Calculated properties

r2SCAN meta-GGA gives an O atom (bonded to 2 In and 1 Ga; 3.12 Å from the defect) at interstitial H (charge -1; as a hydroxyl; nearest metals Ga at 2.6 Å, Ga at 2.7 Å, Zn at 2.8 Å, In at 2.9 Å and In at 3.0 Å) in InGaZnO4 (amorphous, low density, 5.53 g/cm³) (remark: such values missed their lab check; a learned potential made the glass; metals trap two of the electrons, and in HSE06 such forms are almost never as stable as charge +1; includes a lasting rearrangement of the glass) a ¹⁷O quadrupole coupling constant (C_Q) of 3.69 MHz and a quadrupolar asymmetry of 0.65.